Computed values

At the PBEsol level, tetragonal CdLiRbSe2 in I-4m2, tetragonal shows a highest phonon frequency at q = 0 for the cell used in the calculation of 336.5 cm⁻¹. According to HSE06, tetragonal SnZnZr2 in I4/mmm, tetragonal (on the lattice of MgZr2Sn) has a D(E) averaged from about 0.2 eV below to about 0.2 eV above EF of 0.507 states/eV per atom and a ⟨vF⟩ of 5.358 10⁵ m/s.